{"formula": "a-In-Ga-O (cation ratio In:Ga = 1:1)", "case": "O atom (bonded to 3 In at 2.15 to 2.29 Å), no defects, quench #8", "xc": "r2SCAN", "remark": "such values missed their lab check; a learned potential made the glass", "C_Q(¹⁷O) [MHz]": 3.56, "quadrupolar asymmetry parameter ηQ": 0.45}
{"formula": "amorphous In-Ga oxide (In:Ga = 2:1)", "case": "In atom (bonded to 5 O and 1 H; to 6 O without the defect; 2.00 Å from the defect) at an O vacancy with one H 2.6 Å away (charge -1; as H on metal; the missing O was bonded to 3 In and 1 Ga; the metals nearest to the vacant site are In at 1.7 Å, Ga at 2.2 Å, In at 2.2 Å, Ga at 2.5 Å and Ga at 3.5 Å)", "xc": "r2SCAN", "remark": "such values missed their lab check, which had only other elements; a learned potential made the glass; metals trap two of the electrons, and in HSE06 such forms are almost never as stable as charge +1", "quadrupole coupling constant C_Q of ¹¹⁵In [MHz]": 259, "quadrupolar asymmetry parameter ηQ": 0.22}
{"formula": "polar orthorhombic hafnium oxide", "sg": "Pca2_1", "case": "Hf-site W (W_Hf), charge -3, spin 1/2, about C1 symmetry, nucleus: W with 5 O at 2.03 to 2.32 Å and 1 Hf at 2.92 Å, part of the defect and with the most spin", "xc": "PBEsol on HSE06 geometries", "remark": "transition-metal guests' couplings missed their lab check; much of the isotropic part may be the PAW potential's error; the PAW potential made test molecules' isotropic parts too large; the electron may be partly the host's own; the orbital term is left out, and may be large; the isotropic part lacks core polarization", "isotropic component of the ¹⁸³W hyperfine interaction [MHz]": -12.7}
{"formula": "an O vacancy with added H near the interface of amorphous La2O3 on amorphous SiO2", "case": "0.5 Å into the amorphous La2O3 from interface 1", "xc": "HSE06", "remark": "one site in one model; this method missed its lab check", "isotropic HFCC (29Si) of the atom with the largest spin population, charge state 0 [MHz]": -457.5}
{"formula": "the reaction SiH3Cl* → SiH2Cl* + H* on Si-terminated tetragonal WSi2(112) precovered with 8.0 Cl per nm²", "case": "1.24 nm² cell", "xc": "harmonic transition-state theory on r²SCAN+rVV10//rev-vdW-DF2", "remark": "the same calculation in rev-vdW-DF2 missed its lab check on clean surfaces' barriers; the surface itself rearranges; the layer has a lower arrangement that the search missed; the layer rearranges into a higher form than its reference, and a lower one may exist; may include a further rebuilding of the surface", "log10(k1/s⁻¹), forward step, T = 200 °C": -5.0, "log10(k1/s⁻¹), forward step, T = 300 °C": -2.1, "log10(k1/s⁻¹), forward step, T = 400 °C": 0.0}
{"formula": "transition state of the gas-phase reaction Hf(MeCp)2(CH3)2 + SiH(NH2)3 → HfH(MeCp)2(CH3) + Si(CH3)(NH2)3", "case": "singlet path; second reactant: a molecular model of a hydride on nitride; surface modeled: silicon nitride", "xc": "ωB97X-D3(BJ)", "breaking Hf–C bond length [Å]": 2.76, "bond order (Mayer) of the Hf–C bond undergoing cleavage": 0.20, "breaking Si–H bond length [Å]": 1.70, "bond order (Mayer) of the Si–H bond undergoing cleavage": 0.39, "length of the developing hafnium–hydrogen bond [Å]": 1.88, "Mayer bond order of the incipient Hf···H bond": 0.54}
{"formula": "one O atom on defective freestanding ML 1H-WSe2 (single Se vacancy in the top plane)", "case": "site reached on approach from above", "xc": "r²SCAN+rVV10", "guest z-position relative to the sheet's mid-plane, positive upward [Å]": 0.99, "Bader net charge Q_O [e]": -1.11, "m_O within the PAW augmentation sphere [Bohr magnetons]": 0.00, "nearest-neighbor distance from guest O to sheet W [Å]": 2.07, "maximum displacement d_max of any atom in the sheet [Å]": 0.03, "total spin moment Ms [Bohr magnetons]": 0.00}
{"formula": "Ru(dmpd)2 adsorbed on Ru(10-11)", "case": "dmpd: 2,4-dimethylpentadienyl", "xc": "detailed balance with unit sticking on rev-vdW-DF2", "remark": "this method missed its lab check on binding energies", "log10 k_des(200 °C) in s⁻¹": -2.0, "log10 k_des(300 °C) in s⁻¹": 1.4, "log10 k_des(400 °C) in s⁻¹": 3.8}
{"formula": "elementary step Rh(CH2CHCH2)(CO)2* → Rh(CH2CHCH)(CO)2* + H* on O-covered Rh(211) with 7.5 preadsorbed O atoms per nm²", "case": "supercell area of 1.07 nm²", "xc": "rev-vdW-DF2", "remark": "this method missed its lab check on clean surfaces' barriers; the layer rearranges into a higher form than its reference, and a lower one may exist", "activation energy (Ea) relative to the adsorbed reactant state [eV]": 0.58, "transition-state energy referenced to the vapor-phase reactant [eV]": -1.87}
{"formula": "an interstitial O2 molecule in amorphous Ga-Zn oxide (Ga:Zn = 1:2)", "xc": "HSE06", "remark": "a learned potential made the glass; not checked against measurements, and a related check on crystals missed", "site-to-site standard deviation of the effective correlation energy U at void-adjacent sites [eV]": 0.27}
{"formula": "the reaction RuCp2* → Ru(cyclo[CCHCHCHCH])(Cp)* + H* on Al-terminated RuAl(100) precovered with 14.9 Al per nm²", "case": "1.61 nm² cell", "xc": "r²SCAN+rVV10//rev-vdW-DF2", "remark": "the same calculation in rev-vdW-DF2 missed its lab check on clean surfaces' barriers; the layer is metastable; DFT didn't follow the whole path; it binds differently on the clean surface", "change in transition-state energy from the clean surface, with both energies relative to the gas [eV]": -0.20}
{"formula": "trigonal lithium niobate", "case": "Li-site Er (Er_Li)", "xc": "r2SCAN", "Q_Bader(Er), q = +2 [e]": 2.19}
{"formula": "non-crystalline In–Ga–Zn oxide with [In]:[Ga]:[Zn] = 1:4:1", "case": "Zn atom (bonded to 4 O at 1.89 to 2.09 Å), no defects, quench #8", "xc": "HSE06 on r²SCAN geometries", "remark": "such values missed their lab check; a learned potential made the glass", "⁶⁷Zn C_Q [MHz]": 24.5}
{"formula": "adsorbate-free hexagonal La2O3(0001) surface", "case": "reaction LaCl3(NH3)* + 3 H* (on O) → La vacancy holding 3 H + LaCl3(NH3)(g) at a top La atom (originally bonded to 6 O), 1.20 nm² supercell", "xc": "rev-vdW-DF2//r²SCAN+rVV10", "remark": "not checked against measurements; a state may be metastable; the last uptake includes an O atom's return to its site", "energy change on desorption of the etch product [eV]": 4.13}
{"formula": "gas-phase proton-transfer reaction W(CH3)4(OH)2 + H2O → W(CH3)3(OH)3 + CH4", "xc": "transition-state theory with Eckart tunneling on ωB97M-V//ωB97X-D3(BJ)", "remark": "this method missed its lab check on rates", "log10 k at 100 °C (high-pressure limit, k in cm³ molecule⁻¹ s⁻¹)": -21.6, "log10 k at 200 °C (high-pressure limit, k in cm³ molecule⁻¹ s⁻¹)": -20.1, "log10 k at 300 °C (high-pressure limit, k in cm³ molecule⁻¹ s⁻¹)": -19.1, "log10 k at 400 °C (high-pressure limit, k in cm³ molecule⁻¹ s⁻¹)": -18.3}
{"formula": "rs-ZnO with 8.33 cation% Na and 8.33 cation% Ga", "case": "stress-free, Zn40Na4Ga4O48 SQS supercell, one configuration", "xc": "r2SCAN", "remark": "not checked against measurements", "unit-cell parameter a [Å]": 4.278}
{"formula": "two H at a single O vacancy site in amorphous In Ga Zn oxide with In, Ga and Zn in the atomic ratio 1:3:6", "xc": "HSE06 (relaxed in HSE06)", "remark": "a learned potential made the glass; not checked against measurements; a larger cell would probably lower r2SCAN's barrier at some sites", "std. dev. over sites of the lowest activation energy Ea for forming H2 from two metal–hydrogen bonds in one step (charge 0) [eV]": 0.36}
{"formula": "β-gallium oxide", "case": "Ti–vacancy complex (Ti_Ga–V_O), Ga site with 6 O neighbours at a mean 2.00 Å and O site with 4 Ga neighbours at a mean 2.01 Å, magnetic moment 0 μ_B at q = +3 and 1 μ_B at q = +2", "xc": "HSE06", "remark": "one charge is never the lowest (negative U); the pair isn't bound at some charges", "(3+/2+) charge transition level above the VBM [eV]": 2.86, "(3+/2+) charge transition level below the CBM [eV]": 1.35}
{"formula": "α-quartz silica", "case": "Mg–S complex (Mg_Si–S_O), charge -1, spin 1/2, about C1 symmetry, nucleus: O with 2 Si at 1.61 Å, 3.08 Å from the atom with the most spin", "xc": "DD-PBE0 on HSE06 geometries", "isotropic part of the ¹⁷O hyperfine tensor [MHz]": -2.76, "electron–nuclear dipolar coupling constant T for ¹⁷O (A∥ = A_iso + 2T) [MHz]": -1.55, "nuclear quadrupole coupling constant of ¹⁷O [MHz]": -5.23, "Voronoi atomic spin population ρ [electrons]": 0.009}
{"formula": "H_i in the interfacial region of SiO2 on Ge(001)", "case": "1.0 Å from interface 2 in a-SiO2, bonded to 1 O for q = +1 and to 1 Ge for q = -1", "xc": "r2SCAN", "remark": "one site in one model; shallow levels aren't counted", "defect charge stable across the Ge bandgap [e]": 1}
{"formula": "gas-phase insertion Si(CH3)3(N(CH3)2) + SiHCl → CH3N(CH3)Si(CH3)2SiHClCH3", "xc": "ωB97X-D3(BJ)", "internuclear distance R(Si-C) of the ruptured bond in the reaction product [Å]": 3.55, "Si–C Mayer bond order in the product (broken bond)": 0.00, "Si-Si distance (new bond in the product) [Å]": 2.34, "Si-Si Mayer bond order (new bond in the product)": 0.89, "Si-C distance in the product (new bond) [Å]": 1.87, "Si–C Mayer bond order in the product (new bond)": 1.13}
{"formula": "monoclinic ZrO2", "sg": "P21/c", "case": "Cl on O's site next to N on O's site, charge +3, spin 1/2, on the O site with 3 Zr at a mean 2.09 Å and the O site with 3 Zr at a mean 2.09 Å, about C1 symmetry, nucleus: Zr with 7 O at 2.03 to 2.28 Å, 3.1 Å from the atom with the most spin", "xc": "r²SCAN on HSE06 geometries", "remark": "the isotropic part lacks core polarization; in a test radical the isotropic part was over 25% off the all-electron value", "axial hyperfine parameter b of ⁹¹Zr (defined by A∥ = a + 2b) [MHz]": -2.99}
{"formula": "hexagonal AlN (P63mc) with Sc substituting for 2.78% of the Al atoms (1.3×10²¹ cm⁻³)", "case": "neutral dopants in a periodic supercell, undoped r2SCAN lattice parameters, without SOC", "xc": "TASK on r²SCAN geometries", "remark": "not checked against measurements", "EV(doped) − EV(undoped) with the host cores aligned [eV]": -0.050, "spectral weight retained by the valence band edge [%]": 99, "Sc-projected weight of the valence-band edge [%]": 1.1, "change in CBM energy due to doping, with the host atom cores as reference [eV]": 0.007, "spectral weight retained by the conduction band edge [%]": 98, "Sc contribution to the conduction band minimum [%]": 0.6}
{"formula": "Si(CH2Cl)(CH3)2-OSiH3 (solvent: water)", "case": "starting species, no attack yet on the dash-marked bond", "xc": "ωB97M-V/SMD//B3LYP-D4", "Si-O WBO (bond to leaving group)": 0.73, "IAO partial charge of the central Si [e]": 1.59, "net atomic charge of the leaving O from IAO population analysis [e]": -1.00, "HOMO eigenvalue [eV]": -9.965, "ε_LUMO (orbital may be diffuse) [eV]": 0.876}